Computed values

[r²SCAN] CaRh3SnSi (P-6m2): unscreened plasma energy of free electrons = 4.60 eV, least unscreened plasma energy over polarisations = 2.68 eV, lowest plasmon = 16.15 eV, plasmonic quality −ε1/ε2 at 633 nm = 0.34, sunlight absorbed by an opaque piece = 39 %, daylight through a 10 nm film = 33 %
[r²SCAN] BaMg6Sn2 (P4/mmm): unscreened plasma energy of free electrons = 4.35 eV, least unscreened plasma energy over polarisations = 4.10 eV, lowest plasmon = 11.10 eV, plasmonic quality −ε1/ε2 at 633 nm = 0.50, sunlight absorbed by an opaque piece = 34 %, daylight through a 10 nm film = 19 %
[r²SCAN] Cu6Zn (R-3): unscreened plasma energy of free electrons = 8.75 eV, least unscreened plasma energy over polarisations = 8.70 eV, lowest plasmon = 13.52 eV, plasmonic quality −ε1/ε2 at 633 nm = 2.7, sunlight absorbed by an opaque piece = 16 %, daylight through a 10 nm film = 44 %
[r²SCAN] Sc4IrGa12 (Im-3m): unscreened plasma energy of free electrons = 3.89 eV, lowest plasmon = 14.85 eV, plasmonic quality −ε1/ε2 at 633 nm = 0.19, sunlight absorbed by an opaque piece = 37 %, daylight through a 10 nm film = 22 %, mean interband ε2 from 800 to 2500 nm = 57
[r²SCAN] Ge4LaPd6 (P-6m2): unscreened plasma energy of free electrons = 3.42 eV, least unscreened plasma energy over polarisations = 3.15 eV, lowest plasmon = 14.95 eV, sunlight absorbed by an opaque piece = 43 %, daylight through a 10 nm film = 27 %, width of hyperbolic range = 0.00 eV
[r²SCAN] NiZn4 (I4/m): unscreened plasma energy of free electrons = 6.43 eV, least unscreened plasma energy over polarisations = 6.31 eV, lowest plasmon = 13.41 eV, plasmonic quality −ε1/ε2 at 633 nm = 0.29, sunlight absorbed by an opaque piece = 31 %, daylight through a 10 nm film = 16 %
[r²SCAN] FeHf2Mn (P4/mmm): unscreened plasma energy of free electrons = 5.78 eV, least unscreened plasma energy over polarisations = 5.62 eV, lowest plasmon = 18.01 eV, sunlight absorbed by an opaque piece = 43 %, daylight through a 10 nm film = 39 %, width of hyperbolic range = 0.00 eV
[r²SCAN] AlZn (R-3m): unscreened plasma energy of free electrons = 11.30 eV, least unscreened plasma energy over polarisations = 11.16 eV, lowest plasmon = 14.82 eV, plasmonic quality −ε1/ε2 at 633 nm = 0.74, sunlight absorbed by an opaque piece = 14 %, daylight through a 10 nm film = 9 %
[r²SCAN] Mg5Pd2 (Ibam): unscreened plasma energy of free electrons = 6.29 eV, least unscreened plasma energy over polarisations = 5.70 eV, lowest plasmon = 10.17 eV, plasmonic quality −ε1/ε2 at 633 nm = 2.4, sunlight absorbed by an opaque piece = 17 %, daylight through a 10 nm film = 38 %
[r2SCAN+rVV10] SbSe2Y3 (P-3m1): unscreened plasma energy of free electrons = 4.24 eV, least unscreened plasma energy over polarisations = 3.73 eV, lowest plasmon = 1.72 eV, width of clear window above plasmon = 0.00 eV, sunlight absorbed by an opaque piece = 51 %, daylight through a 10 nm film = 59 %
[r²SCAN] Ta2V2C3 (C2/m): unscreened plasma energy of free electrons = 4.20 eV, least unscreened plasma energy over polarisations = 3.69 eV, lowest plasmon = 23.76 eV, sunlight absorbed by an opaque piece = 45 %, daylight through a 10 nm film = 23 %, width of hyperbolic range = 0.00 eV
[r²SCAN] AlGePd5 (P4/mmm): unscreened plasma energy of free electrons = 5.26 eV, least unscreened plasma energy over polarisations = 4.99 eV, plasmonic quality −ε1/ε2 at 633 nm = 0.24, sunlight absorbed by an opaque piece = 38 %, daylight through a 10 nm film = 18 %, width of hyperbolic range = 0.00 eV
[r²SCAN] BiPd2Pt4 (C2/m): unscreened plasma energy of free electrons = 3.74 eV, least unscreened plasma energy over polarisations = 3.24 eV, lowest plasmon = 21.59 eV, plasmonic quality −ε1/ε2 at 633 nm = 0.42, sunlight absorbed by an opaque piece = 31 %, daylight through a 10 nm film = 19 %
[r²SCAN] Ca2Ge3Ni4Sb (P-4m2): unscreened plasma energy of free electrons = 4.55 eV, least unscreened plasma energy over polarisations = 2.50 eV, lowest plasmon = 15.40 eV, plasmonic quality −ε1/ε2 at 633 nm = 0.49, sunlight absorbed by an opaque piece = 39 %, daylight through a 10 nm film = 41 %
[r²SCAN] AuCaGaZn2 (Imm2): unscreened plasma energy of free electrons = 6.50 eV, least unscreened plasma energy over polarisations = 6.02 eV, lowest plasmon = 11.79 eV, plasmonic quality −ε1/ε2 at 633 nm = 1.0, sunlight absorbed by an opaque piece = 27 %, daylight through a 10 nm film = 28 %
[r²SCAN] In2Pd8Sn (Immm): unscreened plasma energy of free electrons = 5.53 eV, least unscreened plasma energy over polarisations = 5.17 eV, plasmonic quality −ε1/ε2 at 633 nm = 0.37, sunlight absorbed by an opaque piece = 35 %, daylight through a 10 nm film = 26 %, width of hyperbolic range = 0.00 eV
[r²SCAN] Ag3Al4SnSr2 (P-4m2): unscreened plasma energy of free electrons = 4.88 eV, least unscreened plasma energy over polarisations = 3.82 eV, lowest plasmon = 12.03 eV, plasmonic quality −ε1/ε2 at 633 nm = 0.12, sunlight absorbed by an opaque piece = 37 %, daylight through a 10 nm film = 25 %
[r²SCAN] In2Pd3S2 (R-3m): unscreened plasma energy of free electrons = 2.50 eV, least unscreened plasma energy over polarisations = 2.10 eV, lowest plasmon = 12.48 eV, sunlight absorbed by an opaque piece = 49 %, daylight through a 10 nm film = 40 %, width of hyperbolic range = 0.00 eV
[r²SCAN] NdIr2 (Fd-3m): unscreened plasma energy of free electrons = 2.49 eV, lowest plasmon = 12.57 eV, plasmonic quality −ε1/ε2 at 633 nm = 0.35, sunlight absorbed by an opaque piece = 34 %, daylight through a 10 nm film = 15 %, mean interband ε2 from 800 to 2500 nm = 64
[r²SCAN] Co2Fe5 (R-3m): unscreened plasma energy of free electrons = 6.27 eV, least unscreened plasma energy over polarisations = 6.09 eV, lowest plasmon = 6.98 eV, plasmonic quality −ε1/ε2 at 633 nm = 0.08, sunlight absorbed by an opaque piece = 38 %, daylight through a 10 nm film = 24 %
[r²SCAN] OScZnZr2 (P4/mmm): unscreened plasma energy of free electrons = 3.54 eV, least unscreened plasma energy over polarisations = 3.29 eV, lowest plasmon = 9.23 eV, sunlight absorbed by an opaque piece = 45 %, daylight through a 10 nm film = 22 %, width of hyperbolic range = 0.00 eV
[r²SCAN] YBi2Cu2O4Se2 (I4/mmm): unscreened plasma energy of free electrons = 1.87 eV, least unscreened plasma energy over polarisations = 0.32 eV, lowest plasmon = 1.12 eV, width of clear window above plasmon = 0.84 eV, sunlight absorbed by an opaque piece = 72 %, daylight through a 10 nm film = 68 %
[r²SCAN] Ru2Th2Tl (Cmmm): unscreened plasma energy of free electrons = 4.41 eV, least unscreened plasma energy over polarisations = 2.84 eV, lowest plasmon = 13.41 eV, sunlight absorbed by an opaque piece = 43 %, daylight through a 10 nm film = 20 %, width of hyperbolic range = 0.00 eV
[r²SCAN] RhCu (P4/nmm): unscreened plasma energy of free electrons = 5.06 eV, least unscreened plasma energy over polarisations = 4.61 eV, plasmonic quality −ε1/ε2 at 633 nm = 0.57, sunlight absorbed by an opaque piece = 26 %, daylight through a 10 nm film = 14 %, width of hyperbolic range = 0.00 eV